CoNiAl3 (space group P3m1) | LDA (remark: doubtful: it includes the strain energy of another functional's geometry) | mixing energy relative to Co2Al3 and Ni2Al3 in the P-3m1 structure -4.088 meV per atom
Pd4AgO8 (space group C2/m), (110) slab, 10.4 Å thick layer | HSE06 | WF 6.9 eV
V5Ge (space group Cmmm), (010) slab, 6.1 Å thick layer | optB88-vdW | electronic density of states near the Fermi level (within about 0.2 eV) 1.732 states/eV per atom
Ga4N3As (space group Pm), neutral Ga-on-As antisite, 32-atom cell | r2SCAN | computed max. energy gap near EF 0.520 eV | computed gap between the highest occupied and lowest unoccupied levels 0.520 eV